| formula | space group | method | bulk modulus K [GPa] | experimental value |
|---|---|---|---|---|
| Ta2V3CN4 | P3m1 | MACE-MPA-0 (machine-learned potential) | 269 | - |
| gamma-titanium aluminide | P4/mmm | DFT-r2SCAN | 122 | TiAl (γ, P4/mmm): bulk modulus 111 GPa |
| fcc silver | - | DFT-r2SCAN | 103 | bulk modulus 101 GPa |
| B2 cesium bromide | - | PBE+D3(BJ) | 15 | bulk modulus 15.6 GPa (adiabatic) |